Calculated properties

Ga2TeSeS (Cc) by r2SCAN+rVV10 => mean Bader atomic volume of gallium 15.1 Å^3, mean Bader atomic volume of tellurium 36.9 Å^3, mean Bader atomic volume of selenium 32.1 Å^3, mean Bader atomic volume of sulfur 31.2 Å^3
Ta4VW3 (Pmmm) by r²SCAN => mean Bader atomic volume of tantalum 15.7 Å^3, mean Bader atomic volume of vanadium 12.5 Å^3, mean Bader atomic volume of tungsten 19.4 Å^3
RhV3Ta4 (P4/mmm) by r²SCAN => mean Bader atomic volume of tantalum 17.2 Å^3, mean Bader atomic volume of vanadium 12.2 Å^3, mean Bader atomic volume of rhodium 19.8 Å^3
Bi2Ag2Ba (I4/mmm) by r2SCAN+rVV10 => mean Bader atomic volume of barium 29.7 Å^3, mean Bader atomic volume of silver 24.2 Å^3, mean Bader atomic volume of bismuth 34.6 Å^3
K2B4O7 (P-1) by r²SCAN => mean Bader atomic volume of potassium 19.8 Å^3, mean Bader atomic volume of boron 1.4 Å^3, mean Bader atomic volume of oxygen 15.4 Å^3
Ni6YSi4 (P-6m2) by r²SCAN => mean Bader atomic volume of yttrium 13.6 Å^3, mean Bader atomic volume of nickel 12.2 Å^3, mean Bader atomic volume of silicon 12.5 Å^3
Y2PdSi (Amm2) by r²SCAN => mean Bader atomic volume of yttrium 16.5 Å^3, mean Bader atomic volume of palladium 29.0 Å^3, mean Bader atomic volume of silicon 28.1 Å^3
Y3La5O12 (I2_12_12_1) by r²SCAN => mean Bader atomic volume of lanthanum 19.8 Å^3, mean Bader atomic volume of yttrium 13.4 Å^3, mean Bader atomic volume of oxygen 16.8 Å^3
Ba4N2F (R-3m) by r2SCAN+rVV10 => mean Bader atomic volume of barium 34.4 Å^3, mean Bader atomic volume of nitrogen 19.7 Å^3, mean Bader atomic volume of fluorine 16.2 Å^3
YCaTeSe (R3m) by r2SCAN+rVV10 => mean Bader atomic volume of calcium 14.1 Å^3, mean Bader atomic volume of yttrium 16.8 Å^3, mean Bader atomic volume of tellurium 42.4 Å^3, mean Bader atomic volume of selenium 35.4 Å^3
GaNi4Mn3 (I4/mmm) by r²SCAN => mean Bader atomic volume of manganese 10.9 Å^3, mean Bader atomic volume of nickel 13.1 Å^3, mean Bader atomic volume of gallium 12.5 Å^3
Zn3AuAg4 (Pmm2) by r²SCAN => mean Bader atomic volume of silver 17.3 Å^3, mean Bader atomic volume of gold 19.7 Å^3, mean Bader atomic volume of zinc 13.5 Å^3
Ta2Ba3O8 (R-3m) by r²SCAN => mean Bader atomic volume of barium 23.9 Å^3, mean Bader atomic volume of tantalum 11.6 Å^3, mean Bader atomic volume of oxygen 16.6 Å^3
GaZnY2 (P4/mmm) by r²SCAN => mean Bader atomic volume of yttrium 17.4 Å^3, mean Bader atomic volume of zinc 26.8 Å^3, mean Bader atomic volume of gallium 29.1 Å^3
RhCa4Sr (Immm) by r²SCAN => mean Bader atomic volume of strontium 40.7 Å^3, mean Bader atomic volume of calcium 31.2 Å^3, mean Bader atomic volume of rhodium 63.6 Å^3
AlTa4C2 (Cmcm) by r²SCAN => mean Bader atomic volume of tantalum 14.9 Å^3, mean Bader atomic volume of aluminum 13.6 Å^3, mean Bader atomic volume of carbon 11.6 Å^3